TiSiCSn (space group Pmm2); PBEsol; density of states within about 0.2 eV of the Fermi level 0.693 states/eV per atom; mean Fermi velocity 2.653 10⁵ m/s; spin polarisation near the Fermi level 3.32 %; largest spin moment on one atom 0.562 μB
β-tin nitride (space group P6_3/m), -1.5% axial strain in the [0001] direction; PBE; lattice constant a 8.974 Å; lattice constant c 3.420 Å; density 5.738 g/cm³; mean distance to the nearest neighbour 2.047 Å; shortest distance from Sn to its first shell of neighbours 2.047 Å; longest distance from Sn to its first shell of neighbours 2.076 Å [experiment: unstrained Sn3N4 (γ, spinel, Fd-3m): density 7.42 g/cm³]
wurtzite beryllium selenide, biaxial ε∥ = +3%, (0001) plane; GFN1-xTB (tight binding); volume 18.0 Å³ per atom
PbSn (space group I-4m2); r²SCAN (remark: without LO-TO splitting); highest zone-center phonon frequency 102 cm⁻¹
Pb2ZnSe2Te (space group Immm); PBEsol (remark: doubtful); density of states within about 0.2 eV of the Fermi level 0.101 states/eV per atom
CoNi3Ge2Si2 (space group Pm), biaxial ε∥ = -1.2%, (001) plane; PBEsol; longest distance from Ge to its first shell of neighbours 2.722 Å; strain normal to the (001) plane 1.237 %
rock-salt SnSe (space group Fm-3m); PBEsol; density 6.272 g/cm³; mean distance to the nearest neighbour 2.969 Å; lattice constant a 5.938 Å; mean distance from the Se site to its 6 nearest neighbours 2.969 Å [experiment: a = 5.99 Å (NaCl type, 298 K); SnSe (orthorhombic distorted rock salt, Pnma): density 6.18 g/cm³ (300 K)]
Co3In2 (space group R-3m); PBE; theoretical band gap 0.00 eV